Simulation summary

low-density non-crystalline InGaZnO4 (mass density 5.53 g/cm³), Zn atom (bonded to 4 O; 3.43 Å from the defect) at an O vacancy (charge +2; the missing O was bonded to 1 In, 1 Ga and 1 Zn; nearest metals Ga at 1.8 Å, Zn at 1.8 Å, In at 2.2 Å, Zn at 2.8 Å and Zn at 3.3 Å)
functional: LAK on r2SCAN geometries
remark: such values missed their lab check; a learned potential made the glass
quadrupole coupling C_Q of ⁶⁷Zn: 34.1 MHz